Simulation summary

γ-dicalcium silicate (No. 62) by r2SCAN -> rms displacement at 298 K (Ca, a) 0.086 Å, rms displacement at 298 K (Ca, b) 0.078 Å, rms displacement at 298 K (Ca, c) 0.079 Å, rms displacement at 298 K (Si, a) 0.072 Å, rms displacement at 298 K (Si, b) 0.069 Å, rms displacement at 298 K (Si, c) 0.060 Å
YAuIn (No. 189) by r2SCAN -> vibrational free energy (50 K) 19 meV/atom, vibrational free energy (100 K) 12 meV/atom, vibrational free energy (200 K) -15 meV/atom, vibrational free energy (298 K) -55 meV/atom, vibrational free energy (600 K) -220 meV/atom, vibrational free energy (1000 K) -499 meV/atom
TiCu$_{2}$ (No. 63), absolute temperature 600 K by r2SCAN (remark: metallic, and in good metals electrons carry most of the heat; the lattice part leaves out scattering by electrons, so may be too high) -> lattice thermal conductivity 4.0 W/(m K), isotopically pure lattice thermal conductivity 4.0 W/(m K), lattice thermal conductivity in 100 nm grains 3.5 W/(m K), lattice thermal diffusivity 1.3 mm²/s, isochoric heat capacity 3.10 MJ/(m³ K), heat capacity weighted anharmonic linewidth percent of frequency 2.4
palladium phosphide sulfide (No. 60), conduction-band electrons by r2SCAN+SOC (remark: The undoped crystal's own electrons and holes change the coefficient by 10 μV/K or more up to 10¹⁸ per cm³ at 900 K, and the second set's often at heavier doping and lower temperature too. Those values hang on the gap, and on giving electrons and holes the same relaxation time. r2SCAN usually makes a gap too narrow. HSE06 gives these bands a gap of 1.80 eV) -> highest power factor over relaxation time (300 K) 16 ×10¹⁰ W/(m K² s), highest power factor over relaxation time (600 K) 33 ×10¹⁰ W/(m K² s), highest power factor over relaxation time (900 K) 50 ×10¹⁰ W/(m K² s)
RbSmO$_{2}$ (No. 166) by r2SCAN -> rms displacement at 298 K (Rb, c) 0.103 Å, rms displacement at 298 K (Rb, perpendicular to c) 0.116 Å, rms displacement at 298 K (Sm, c) 0.082 Å, rms displacement at 298 K (Sm, perpendicular to c) 0.064 Å, rms displacement at 298 K (O, c) 0.089 Å, rms displacement at 298 K (O, perpendicular to c) 0.083 Å
La2WO6 (P212121) by r2SCAN -> largest shear thickness coupling k2 1.3 %, largest clamped film e31f 0.66 C/m², largest harvesting figure 2.2 GPa
MgTiIrGa (F-43m) by r2SCAN -> rms displacement along one axis at 298 K (Mg) 0.089 Å, rms displacement along one axis at 298 K (Ti) 0.076 Å, rms displacement along one axis at 298 K (Ir) 0.084 Å, rms displacement along one axis at 298 K (Ga) 0.105 Å
Ba$_{2}$Ca$_{3}$Bi$_{4}$ (No. 14), positive charge carriers (holes) by HSE06+SOC -> highest power factor over relaxation time (300 K) 6.9 ×10¹⁰ W/(m K² s), highest power factor over relaxation time (600 K) 12 ×10¹⁰ W/(m K² s), highest power factor over relaxation time (900 K) 14 ×10¹⁰ W/(m K² s)
K2NaYF6 (Fm-3m), electrons by HSE06+SOC -> Seebeck coefficient at 300 K (doping 1e+18 per cm³) -419 μV/K, Seebeck coefficient at 300 K (doping 1e+19 per cm³) -227 μV/K, Seebeck coefficient at 300 K (doping 1e+20 per cm³) -76 μV/K
Al$_{4}$As$_{2}$O$_{9}$ (No. 55), positive charge carriers (holes) by HSE06+SOC -> highest power factor over relaxation time (300 K) 17 ×10¹⁰ W/(m K² s), highest power factor over relaxation time (600 K) 32 ×10¹⁰ W/(m K² s), highest power factor over relaxation time (900 K) 37 ×10¹⁰ W/(m K² s)
YAgS$_{2}$ (No. 62) by HSE06 -> electronic permittivity 5.89, refractive index 2.43, birefringence 0.104, reflectance below the gap 0.173, electronic polarisability 13.5 Å³ per formula unit
KBiS2 (R-3m) by r2SCAN+rVV10 and r2SCAN -> electron Frohlich coupling 1.56, electron polaron binding 43 meV, electron polaron mass 0.39 m_e, hole Frohlich coupling 4.08, hole polaron binding 116 meV, mean longitudinal polar phonon 27 meV